compound, case, theory, remark, (+2/0) charge transition level above the a-InGa3Zn2O8 VBM [eV]
"V_O complex with 2 N replacing 2 neighboring O, near the a-Al2O3/a-InGa3Zn2O8 interface", 0.7 Å into the amorphous Al2O3 from interface 1, HISS, one site in one model; the glass itself may hold the carrier; includes a wider rearrangement of the stack; the same calculation in HSE06 missed its lab check, 2.84